Simulation summary

We ran r2SCAN+rVV10 on Te on S's site in 1T-HfS2 (P-3m1) and found that its Bader charge of the Te atom in charge state 0 is -0.80 e.
When a tellurium atom occupying a sulfur lattice site (Te_{S}) in ordered ZnSe₀.₂₅S₀.₇₅ (P4̄3m, #215) (ordered phase of the alloy) is calculated with r2SCAN, the Bader charge of the Te atom in charge state 0 is -0.61 e.